Formula, Symmetry, Case, Theory, Remark, Result
ZnInGaO4, "R3m, No. 160", "Ce_Ga center, ordered model, charge +1, no free-carrier scattering, 1e20 defects/cm³, averaged over directions", PBEsol (partly with r2SCAN force constants) + T-matrix and Boltzmann transport, "the same calculation in r2SCAN missed its lab check on dopants that give free carriers; the defect's scattering is probably a little low; the real, disordered material conducts heat much less well", "κ_L (300 K, boundary MFP 20 nm) 4.63 W/m·K; κ_L (300 K, boundary MFP 100 nm) 7.61 W/m·K; κ_L (300 K, boundary MFP 1000 nm) 12.6 W/m·K"
cubic Y2O3, "Ia-3, No. 206", "Cu_Y center, on the Y site with 6 O neighbours at a mean 2.28 Å, net spin 2 μB at charge +2 and 1 μB at charge +1", HSE06, the same atoms are lower as another defect; the host itself traps this carrier about as well, E(2+/+) - E_VBM 0.39 eV; E_CBM - E(2+/+) 5.26 eV
step HCOOH* + Cl* → HCOO* + HCl* on Ru(0001) with a preadsorbed Cl coverage of 5.9 nm⁻², -, 1.02 nm² cell, rev-vdW-DF2, not checked against measurements, reaction energy with each species adsorbed separately 0.31 eV
amorphous In2O3, -, "O atom (bonded to 4 In; 3.50 Å from the defect) at an O vacancy (charge 0; the missing O was bonded to 4 In; nearest metals In at 1.9 Å, In at 2.0 Å, In at 2.4 Å, In at 2.5 Å and In at 3.6 Å)", LAK on r2SCAN geometries, such values missed their lab check; a learned potential made the glass; it may ionize in a larger cell, ¹⁷O QCC (C_Q) -2.72 MHz
gaseous SiCl3(acac), -, name: (acetylacetonato)trichlorosilane, G0W0@ωB97X-D3(BJ)//ωB97X-D3(BJ), -, "ionisation energy of occupied level 1, counted from the highest, degenerate levels grouped 10.1 eV; ionisation energy of occupied level 2, counted from the highest, degenerate levels grouped 10.4 eV; ionisation energy of occupied level 3, counted from the highest, degenerate levels grouped 10.4 eV; ionisation energy of occupied level 4, counted from the highest, degenerate levels grouped 11.3 eV; ionisation energy of occupied level 5, counted from the highest, degenerate levels grouped 11.5 eV; ionisation energy of occupied level 6, counted from the highest, degenerate levels grouped 11.5 eV"
"bond-breaking step O3* → O2* + O* on oxygen-precovered rhodium (111), 9.9 O nm⁻²", -, 1.01 nm² cell, r2SCAN+rVV10//rev-vdW-DF2, "the same calculation in rev-vdW-DF2 missed its lab check on clean surfaces' barriers; the layer rearranges into a higher form than its reference, and a lower one may exist; the saddle has no imaginary mode on a rigid slab; the search may have missed a lower arrangement of the layer; the slab's lower magnetic state isn't used", "reverse barrier height, E_b,rev, from products at infinite separation on the surface 2.21 eV"
PtAl2, Fm-3m, "free-standing 0.58 nm diameter [100] nanowire, 9 atoms per repeat, as Al6Pt3, 300 K, current along the wire", RPBE on rescaled r2SCAN geometries, not checked against measurements, ballistic conductance G with a rigid -0.2 eV shift of the Fermi level 2.01 G₀; ballistic conductance G with a rigid -0.1 eV shift of the Fermi level 0.202 G₀; ballistic conductance G with a rigid +0.1 eV shift of the Fermi level 0.379 G₀; ballistic conductance G with a rigid +0.2 eV shift of the Fermi level 1.90 G₀
"In-Ga-Zn oxide (amorphous, 2:3:1 metal atomic ratio)", -, "O atom (bonded to 1 In, 1 Ga and 1 Zn; 2.78 Å from the defect) at an O vacancy holding one H (charge +1; as H on metal; the missing O was bonded to 1 In and 2 Ga; nearest metals Ga at 1.8 Å, In at 1.9 Å, Ga at 2.8 Å, Ga at 3.3 Å and Ga at 3.4 Å)", r2SCAN, "not checked against measurements; a learned potential made the glass; without the cell's charged background, about 0.2 eV higher per unit of positive charge; with the core hole its sign may differ", "initial-state O 1s binding energy relative to the average for oxygen in the defect-free film -0.15 eV; O 1s binding energy shift without final-state effects, relative to the same atom in the absence of the defect 0.03 eV"
titanium nitride, Fm-3m, Ti-site K, RPBE on r2SCAN geometries, not checked against measurements, dissolution energy of K with elemental bulk K and Ti as reference states 6.85 eV
surface formed when 5.1 Br atoms per nm² are added to clean Si(100) with p(2×2) dimer buckling, -, "recoil ejection of Br from the surface, kick along the outward normal to the Br atom, which has 1 Br-Si bond to the surface and is outermost, 1.18 nm² cell at 0 K", HSE06 on r2SCAN geometries, the same calculation in r2SCAN missed its lab check on differences between elements' cohesive energies, unrelaxed removal energy of neutral Br (all atoms fixed) 3.50 eV
1L-PtSe2 on polar 1L-Al2Se3 (α-In2Se3 type), -, "1×1 on 1×1 cells, the polar layer strained to fit, the polar layer's dipole towards PtSe2, which lies on its fourfold side", rev-vdW-DF2, not checked against measurements; sensitive to the choice of valence shells, interlayer adhesion energy 17.91 meV/Å²; interlayer distance between facing atomic planes 3.140 Å
Si2CN4, Aea2, Ba on Si's site, r2SCAN with HSE06 band edges, such peaks were too low in GaN, PL peak position for radiative electron capture by the -1 charge state 2.62 eV
the gas-phase dissociative electron attachment e⁻ + Ta(NEt)I3 → Ta(NEt)I2 + I⁻, -, -, CCSD(T)//ωB97X-D3(BJ), not checked against measurements, thermochemical onset at 0 K 0.49 eV
α-cristobalite SiO2(101) with 4.9 single silanols per nm², -, "band of the O-H stretch of weakly hydrogen-bonded OH bonded to Hf and Si (one mode per cell) at the reacting site after the step O-HfBr3* + NH3 → O-HfBr2(NH2)* + HBr (earlier: HfBr4 binds at O-H and loses Br as HBr), 1.6 nm² cell", r2SCAN+rVV10, such values missed their lab check in r2SCAN+rVV10; the product may have lower forms; rough for a hydrogen-bonded group, ν_anh (Morse estimate) 3465 cm⁻¹
clean Ag(111), -, "gain peak (mostly the umbrella of CH3 bonded to Si) in the infrared difference spectrum (after less before, reacting groups only, field normal to the surface, 20 cm-1 line width) of the step SiMe3(NMe2) → SiMe3* + NMe2*, 1.2 nm² cell", r2SCAN+rVV10, not checked against measurements; the product may have lower forms, infrared intensity per cell of a single line as high as the gain peak 1.1 km/mol
TiTaN2, "I41/amd, No. 141", "O bound to the N vacancy, O next to 3 Ta and 3 Ti and 2 N", r2SCAN, "the real crystal is probably full of vacancies, unlike this ideal one; rough, from a coarse k-mesh", Ω_rel 1.8 Å3